w-Al0.75Sc0.25N:(Hf,C) with Hf substituting 8.33% of cations and C substituting 8.33% of anions, σ = 0, Al32Sc12Hf4C4N44 SQS (one configuration), homogeneous P reversal, wurtzite → h-BN-like → inverted wurtzite by r²SCAN+rVV10 → mean travel of the anions relative to the cations 0.967 Å, effective charge of an anion over its travel -3.08 e
polar orthorhombic (Pca21) ZrO2 with Sc on 3.12% of the cation sites and F on 1.56% of the anion sites, stress-free, one quasi-random Zr31ScO63F cell, uniform polarization reversal through the tetragonal structure by r²SCAN+rVV10 → mean travel of the anions relative to the cations 0.571 Å, effective charge of an anion over its travel -1.93 e
ferroelectric orthorhombic (Pca2_1) HfO2 with 1.56% uncompensated oxygen vacancies (per O site), (001) film at +2% biaxial strain, Hf32O63 cell, uniform polarization reversal with the polar and spacer layers swapping roles by r²SCAN+rVV10 → mean travel of the anions relative to the cations 0.538 Å, effective charge of an anion over its travel -1.89 e
polar orthorhombic (Pca21) HfO2 with Ca on 6.25% of the cation sites and compensating vacancies on 3.12% of the O sites, stress-free, one quasi-random Hf30Ca2O62 cell, uniform polarization reversal through the tetragonal structure by r²SCAN+rVV10 (remark: the tetragonal structure is distorted) → mean travel of the anions relative to the cations 0.495 Å, effective charge of an anion over its travel -1.94 e